Computed values

tantalum diboride (TaB2) (P6/mmm), Nb diffusing by the vacancy mechanism, on Ta's site, paired with a vacancy of Ta | PBEsol on r2SCAN geometries (remark: the same calculation in r2SCAN missed its lab check) | extrinsic diffusion activation energy (fixed vacancy concentration) 6.44 eV